Ba<sub>2</sub>LiScO<sub>4</sub> (space group #123), +1% equibiaxial strain in (001); RPBE; average electron effective mass: 0.53 mₑ
antifluorite dimagnesium germanide (space group #225); r²SCAN; density: 3.142 g cm⁻³; average nearest-neighbour interatomic distance: 2.750 angstrom; cell parameter a: 6.352 angstrom; average distance from the Ge site to its 8 nearest neighbors: 2.750 angstrom; vs experimental value: density = 3.09 g/cm³ (cubic), a = 6.379 Å (CaF2 type, powder X-ray diffraction)